formula & space group & theory & remark & result \\
\hline
trigonal Ce1 Ni1 O6 Pu1 & P3̄1c & HSE06 & - & sizes of the largest moments within atomic spheres (Pu) 2.15 μB; sizes of the largest moments within atomic spheres (Ni) 1.68 μB \\
monoclinic Cs2 O6 Pt1 Tl2 & C2/m & r2SCAN & - & volume 18 Å³ per atom \\
hexagonal Ga1 In1 Mg4 Pd2 & P6̄m2 & r2SCAN & - & states at the Fermi level 0.31 per eV per atom \\
triclinic Cl8 Cu2 K1 Ti1 & P1̄ & HSE06 & - & sizes of the largest moments within atomic spheres (Cu) 0.36 μB \\
hexagonal Ba1 Ge1 In1 & P6₃/mmc & r2SCAN & - & permittivity at 633 nm (ε1) 11; permittivity at 633 nm (ε2) 17 \\
monoclinic Ga3 In8 & C2/m & r2SCAN & elastically unstable & elastic constant (C11) 46.3 GPa; elastic constant (C12) 31.6 GPa; elastic constant (C13) 32.9 GPa; elastic constant (C22) 51.2 GPa; elastic constant (C23) 39.4 GPa; elastic constant (C33) 54.2 GPa \\
rhombohedral Ag1 Cr1 Se2 & R3̄m & r²SCAN+SOC & - & magnetic anisotropy constant -0.090 MJ/m³; magnetic anisotropy energy -0.045 meV per magnetic atom \\
monoclinic Ag2 Au1 Mg2 & C2/m & r2SCAN & - & states at the Fermi level 0.27 per eV per atom \\